{"formula": "freestanding (011)-oriented ZrO₂ thin film 8 cation layers thick, cut from the ferroelectric orthorhombic Pca2_1 phase", "case": "polar axis ∥ c, 1×2 cell (76 Å²), OH⁻ adsorption on the (+) face and H⁺ adsorption on the (−) face, 3 each per cell", "xc": "r2SCAN+rVV10", "remark": "not checked against measurements; includes the effect of the field from its faces' net charge; it may have no barrier to the lower form; rough, as the bare film leaves this phase; only metastable", "reaction energy relative to the bare film per pair of charges added to the surfaces, with uptake of H₂O (negative if favorable) [eV]": -1.424}
{"formula": "a free-standing (001) film of 6 cation layers cut from polar orthorhombic (Pca21) Hf0.5Zr0.5O2", "case": "polar axis c, Hf and Zr in alternate planes, with 2 H2O taken up on each face per 26 Å² cell, faces named by its polarization as cut", "xc": "r2SCAN+rVV10", "remark": "this method missed its lab check; the film left that phase as it relaxed, and what it became depends on the search; rough, as the bare film leaves this phase", "adsorption energy per H₂O relative to the bare film (negative if favorable) [eV]": -1.651}
{"formula": "freestanding (100)-oriented HfO₂ thin film 2 cation layers thick, cut from the ferroelectric orthorhombic Pca2_1 phase", "case": "polarization along c, H₂O adsorbed on both sides, 2 per side per 25 Å² surface cell", "xc": "LDA on r2SCAN+rVV10 geometries", "remark": "the same calculation in r2SCAN+rVV10 missed its lab check; rough, as the bare film leaves this phase", "adsorption energy per H₂O relative to the bare film (negative if favorable) [eV]": -1.707}